First-principles data

Task: estimate the r2SCAN+rVV10//rev-vdW-DF2 result for the reaction Ir(Me-amd)(CO)2* → Ir(Me-amd)(CO)* + CO* on Si-terminated IrSi(011) (axes b < a < c) (Me-amd: N,N'-dimethylacetamidinate) (remark: the same calculation in rev-vdW-DF2 missed its lab check).
Answer: energy barrier for the surface reaction from the adsorbed initial state 0.79 eV and apparent activation energy relative to the gas-phase reactant -3.36 eV